Crystal & Space group & Case & Theory & Remark & Result \\
\hline
α-quartz SiO2 & P3221 & C on O's site next to P on Si's site, charge +1, spin 1, about C1 symmetry, nucleus: O with 1 P at 1.53 Å and 1 Si at 1.66 Å, 2.64 Å from the atom with the most spin & r2SCAN on HSE06 geometries & in a test radical the isotropic part was over 25% off the all-electron value & isotropic ¹⁷O hyperfine coupling a -9.16 MHz; axial ¹⁷O hyperfine coupling b (A∥ = a + 2b) -2.87 MHz \\
monoclinic HfO2 & - & Au_i center, charge +2, spin 1/2, about Ci symmetry, nucleus: O with 1 Au at 2.10 Å and 3 Hf at 2.18 to 2.21 Å, 2.1 Å from the atom with the most spin, mean of 2 alike & DD-PBE0 on HSE06 geometries & this charge is never the stable one & isotropic ¹⁷O hyperfine coupling a -49.5 MHz; axial ¹⁷O hyperfine coupling b (A∥ = a + 2b) -24.2 MHz; quadrupole coupling eQVzz/h of ¹⁷O -5.16 MHz; net spin on the atom (in its Voronoi cell) 0.139 electrons \\